Simulation summary

Q: What does DD-RSH-CAM with spin-orbit coupling give for LaAlSi2S6 (No. 146)?
A: The calculated band gap E_g is 3.00 eV.

Q: What does r²SCAN give for MgBe2F6 (No. 96)?
A: The formation energy from the elements is -3.54 eV/atom.

Q: What does r²SCAN give for Cu5Ge (No. 12)?
A: The formation energy from the elements is 0.02 eV/atom.

Q: What does r2SCAN+rVV10 give for the (230) facet of NaMg2GaTe4 (No. 31)?
A: The surface energy per unit area is 0.38 J/m².